Relaxed structures from a DFT study of H2 adsorbed on bare β-Si3N4(0001)

They can include metastable forms and reference structures, such as a clean host or a free molecule. Learned potentials proposed many of the starting structures, and made any amorphous part.

A slab (H20N60Si45), relaxed in r2SCAN+rVV10 with the first 60 atoms held:
125
Lattice="13.1581 0 0 -6.5791 11.3953 0 0 0 24" pbc="T T F"
H 10.907 0.976 5
H 6.859 1.361 5
H 1.971 1.461 5
H 4.328 4.775 5
H 0.28 5.159 5
H 8.55 5.26 5
H -2.251 8.573 5
H 6.859 8.957 5
H 1.971 9.058 5
H 4.546 1.866 5.36
H -0.657 2.727 5.36
H 9.268 3.005 5.359
H -2.033 5.664 5.36
H 5.922 6.525 5.36
H 2.689 6.803 5.359
H 4.546 9.463 5.36
H -0.657 10.323 5.36
H -3.89 10.602 5.359
N 8.772 0 6.197
Si 10.487 0.212 6.197
Si 7.731 1.379 6.197
Si 1.52 2.207 6.197
N -0.203 2.392 6.197
N 4.609 2.426 6.197
N 8.752 2.779 6.197
N 2.193 3.798 6.197
Si 3.908 4.011 6.197
Si 1.152 5.177 6.197
Si 8.099 6.006 6.197
N -1.97 6.225 6.197
N 6.376 6.191 6.197
N 2.173 6.577 6.197
N -4.386 7.597 6.197
Si -2.672 7.809 6.197
Si 7.731 8.975 6.197
Si 1.52 9.804 6.197
N -0.203 9.989 6.197
N 4.609 10.023 6.197
N -4.406 10.375 6.197
N 4.386 0 7.649
N 10.985 1.02 7.649
N 1.97 1.372 7.649
N 6.782 1.406 7.649
Si 5.059 1.591 7.649
Si -1.152 2.42 7.649
Si 9.251 3.586 7.649
N -2.193 3.799 7.649
N 4.406 4.818 7.649
N 0.203 5.205 7.649
N 8.549 5.171 7.649
Si -1.52 5.389 7.649
Si 5.427 6.218 7.649
Si 2.672 7.384 7.649
N 4.386 7.597 7.649
N -2.173 8.617 7.649
N 1.97 8.969 7.649
N 6.782 9.003 7.649
Si 5.059 9.188 7.649
Si -1.152 10.017 7.649
Si -3.908 11.183 7.649
Si 10.501 0.194 9.075
Si 7.747 1.4 9.071
Si 1.483 2.203 9.115
N -0.234 2.361 9.104
N 4.661 2.408 9.119
N 8.731 2.818 9.108
N 2.206 3.793 9.113
Si 3.927 3.981 9.08
Si 1.176 5.191 9.07
Si 8.063 5.998 9.075
N -1.926 6.214 9.116
N 6.345 6.167 9.117
N 2.162 6.618 9.108
N -4.385 7.594 9.136
Si -2.649 7.775 9.072
Si 7.751 8.992 9.057
Si 1.494 9.804 9.073
N -0.235 9.948 9.116
N 4.656 10.018 9.112
N -4.405 10.397 9.113
N 2.192 11.393 9.109
N 10.889 1.045 10.534
N 6.824 1.307 10.548
N 0.243 5.119 10.53
N 8.602 5.221 10.539
N 2.032 9.043 10.545
N 6.82 8.965 10.535
N 1.988 1.417 10.568
Si 9.267 3.594 10.626
N 10.966 3.789 10.569
N 4.339 4.819 10.557
Si -1.474 5.345 10.625
Si 5.394 6.205 10.636
Si 2.659 7.4 10.639
N 4.384 7.602 10.595
N -2.255 8.616 10.561
Si 5.057 9.187 10.634
Si -1.155 9.992 10.64
Si -3.895 11.265 10.552
N -2.19 11.383 10.635
Si 5.095 1.591 10.65
Si -1.137 2.411 10.651
Si 10.482 0.005 11.802
Si 7.965 1.468 11.793
Si 3.835 3.754 11.801
Si 1.396 5.218 11.777
Si 7.931 6.098 11.808
Si -2.659 7.52 11.784
Si 7.925 8.916 11.773
Si 1.35 9.96 11.795
N -0.248 2.327 12.027
N 4.687 2.416 12.042
N 8.75 2.84 12.039
N 6.356 6.262 12.031
N 2.148 6.617 12.023
N -0.234 9.96 12.046
N 4.665 10.01 12.042
N -4.413 10.335 11.981
Si 1.376 2.144 12.09
N -1.914 6.14 12.05
N 2.188 3.786 12.243
N 8.79 0.006 12.261
N -4.344 7.548 12.283
H -3.788 10.468 12.769
H 1.962 1.376 13.204

A slab (H20N60Si45), relaxed in r2SCAN+rVV10 with the first 60 atoms held:
125
Lattice="13.1581 0 0 -6.5791 11.3953 0 0 0 24" pbc="T T F"
H 10.907 0.976 5
H 6.859 1.361 5
H 1.971 1.461 5
H 4.328 4.775 5
H 0.28 5.159 5
H 8.55 5.26 5
H -2.251 8.573 5
H 6.859 8.957 5
H 1.971 9.058 5
H 4.546 1.866 5.36
H -0.657 2.727 5.36
H 9.268 3.005 5.359
H -2.033 5.664 5.36
H 5.922 6.525 5.36
H 2.689 6.803 5.359
H 4.546 9.463 5.36
H -0.657 10.323 5.36
H -3.89 10.602 5.359
N 8.772 0 6.197
Si 10.487 0.212 6.197
Si 7.731 1.379 6.197
Si 1.52 2.207 6.197
N -0.203 2.392 6.197
N 4.609 2.426 6.197
N 8.752 2.779 6.197
N 2.193 3.798 6.197
Si 3.908 4.011 6.197
Si 1.152 5.177 6.197
Si 8.099 6.006 6.197
N -1.97 6.225 6.197
N 6.376 6.191 6.197
N 2.173 6.577 6.197
N -4.386 7.597 6.197
Si -2.672 7.809 6.197
Si 7.731 8.975 6.197
Si 1.52 9.804 6.197
N -0.203 9.989 6.197
N 4.609 10.023 6.197
N -4.406 10.375 6.197
N 4.386 0 7.649
N 10.985 1.02 7.649
N 1.97 1.372 7.649
N 6.782 1.406 7.649
Si 5.059 1.591 7.649
Si -1.152 2.42 7.649
Si 9.251 3.586 7.649
N -2.193 3.799 7.649
N 4.406 4.818 7.649
N 0.203 5.205 7.649
N 8.549 5.171 7.649
Si -1.52 5.389 7.649
Si 5.427 6.218 7.649
Si 2.672 7.384 7.649
N 4.386 7.597 7.649
N -2.173 8.617 7.649
N 1.97 8.969 7.649
N 6.782 9.003 7.649
Si 5.059 9.188 7.649
Si -1.152 10.017 7.649
Si -3.908 11.183 7.649
N 8.778 0.008 9.128
Si 10.526 0.19 9.125
Si 7.753 1.392 9.061
Si 1.487 2.211 9.072
N -0.232 2.375 9.109
N 4.657 2.419 9.114
N 8.733 2.823 9.116
N 2.191 3.8 9.121
Si 3.921 3.985 9.073
Si 1.167 5.207 9.074
Si 8.062 6.015 9.065
N -1.926 6.213 9.118
N 6.347 6.15 9.111
N 2.162 6.614 9.109
N -4.381 7.595 9.118
Si -2.652 7.784 9.075
Si 7.745 9.004 9.074
Si 1.5 9.808 9.074
N -0.227 9.965 9.109
N 4.652 10.01 9.109
N -4.414 10.418 9.114
N 2.032 1.444 10.543
N 6.831 1.385 10.544
N 4.327 4.825 10.542
N -2.25 8.633 10.546
N 6.811 8.909 10.531
N 2.03 9.021 10.529
N 4.401 0.005 10.595
N 10.926 1.025 10.583
Si 5.08 1.588 10.638
Si -1.17 2.391 10.63
Si 9.269 3.646 10.561
N -2.196 3.806 10.623
N 0.239 5.146 10.553
N 8.58 5.236 10.551
Si -1.489 5.394 10.646
Si 5.4 6.207 10.631
Si 2.682 7.406 10.628
N 4.39 7.588 10.573
Si 5.062 9.186 10.646
Si -1.156 10.005 10.635
Si -3.898 11.211 10.634
Si 7.96 1.308 11.775
Si 1.356 2.374 11.789
Si 3.891 3.781 11.8
Si 1.391 5.269 11.796
Si 7.893 6.193 11.784
Si -2.729 7.591 11.794
Si -5.247 9.096 11.799
Si 1.38 9.938 11.79
N 4.665 2.402 12.048
N -0.22 2.458 12.018
N 8.732 2.774 11.999
N -1.973 6.2 12.042
N 6.318 6.155 12.043
N 2.196 6.628 12.04
N -0.209 9.991 12.019
N 4.71 9.994 12.035
N -4.395 10.43 12.036
Si 10.673 0.107 12.085
N 2.219 3.809 12.264
N 8.75 7.623 12.255
N 2.234 11.348 12.268
H 9.455 2.787 12.716
H 10.977 1.002 13.216

A slab (H20N60Si45), relaxed in r2SCAN+rVV10 with the first 60 atoms held:
125
Lattice="13.1581 0 0 -6.5791 11.3953 0 0 0 24" pbc="T T F"
H 10.907 0.976 5
H 6.859 1.361 5
H 1.971 1.461 5
H 4.328 4.775 5
H 0.28 5.159 5
H 8.55 5.26 5
H -2.251 8.573 5
H 6.859 8.957 5
H 1.971 9.058 5
H 4.546 1.866 5.36
H -0.657 2.727 5.36
H 9.268 3.005 5.359
H -2.033 5.664 5.36
H 5.922 6.525 5.36
H 2.689 6.803 5.359
H 4.546 9.463 5.36
H -0.657 10.323 5.36
H -3.89 10.602 5.359
N 8.772 0 6.197
Si 10.487 0.212 6.197
Si 7.731 1.379 6.197
Si 1.52 2.207 6.197
N -0.203 2.392 6.197
N 4.609 2.426 6.197
N 8.752 2.779 6.197
N 2.193 3.798 6.197
Si 3.908 4.011 6.197
Si 1.152 5.177 6.197
Si 8.099 6.006 6.197
N -1.97 6.225 6.197
N 6.376 6.191 6.197
N 2.173 6.577 6.197
N -4.386 7.597 6.197
Si -2.672 7.809 6.197
Si 7.731 8.975 6.197
Si 1.52 9.804 6.197
N -0.203 9.989 6.197
N 4.609 10.023 6.197
N -4.406 10.375 6.197
N 4.386 0 7.649
N 10.985 1.02 7.649
N 1.97 1.372 7.649
N 6.782 1.406 7.649
Si 5.059 1.591 7.649
Si -1.152 2.42 7.649
Si 9.251 3.586 7.649
N -2.193 3.799 7.649
N 4.406 4.818 7.649
N 0.203 5.205 7.649
N 8.549 5.171 7.649
Si -1.52 5.389 7.649
Si 5.427 6.218 7.649
Si 2.672 7.384 7.649
N 4.386 7.597 7.649
N -2.173 8.617 7.649
N 1.97 8.969 7.649
N 6.782 9.003 7.649
Si 5.059 9.188 7.649
Si -1.152 10.017 7.649
Si -3.908 11.183 7.649
Si 10.487 0.184 9.07
Si 7.746 1.413 9.115
Si 1.478 2.205 9.072
N -0.235 2.359 9.116
N 4.628 2.415 9.113
N 8.74 2.82 9.104
N 2.189 3.799 9.136
Si 3.912 3.985 9.057
Si 1.163 5.212 9.075
Si 8.076 6.003 9.075
N -1.925 6.223 9.109
N 6.347 6.152 9.112
N 2.168 6.615 9.117
N -4.388 7.599 9.109
Si -2.661 7.785 9.071
Si 7.743 8.998 9.073
Si 1.484 9.802 9.08
N -0.245 9.953 9.119
N 4.651 10.012 9.108
N -4.426 10.423 9.116
N 2.182 11.387 9.113
N 10.89 1.029 10.53
N 4.353 4.806 10.535
N 0.221 5.134 10.539
N 8.618 5.241 10.534
N -2.28 8.631 10.548
N 6.815 8.912 10.545
N 4.373 0.003 10.635
N 2.009 1.443 10.561
N 6.812 1.368 10.568
Si 5.124 1.539 10.553
Si -1.213 2.402 10.625
N 10.957 3.802 10.569
Si -1.521 5.372 10.626
Si 5.427 6.221 10.634
Si 2.677 7.42 10.636
N 4.391 7.596 10.595
N 2.003 9.026 10.557
Si 5.079 9.191 10.639
Si -1.17 9.986 10.65
Si -3.928 11.198 10.641
Si 9.236 3.577 10.651
Si 1.262 2.341 11.784
Si 3.759 3.873 11.773
Si 1.315 5.276 11.808
Si 7.921 6.113 11.802
Si -2.711 7.562 11.793
Si -5.207 9.044 11.795
Si 1.333 9.995 11.801
Si 3.821 11.376 11.777
N 4.578 2.453 11.982
N 8.72 2.849 12.027
N 6.336 6.15 12.042
N -1.916 6.196 12.039
N 2.245 6.559 12.031
N -0.252 9.927 12.042
N 4.656 10.025 12.023
N -4.417 10.417 12.046
Si 7.748 1.535 12.089
N -0.305 2.386 12.05
N 8.764 0.011 12.243
N 2.129 3.787 12.283
N 8.768 7.578 12.261
H 4.38 1.844 12.769
H 6.788 1.412 13.202
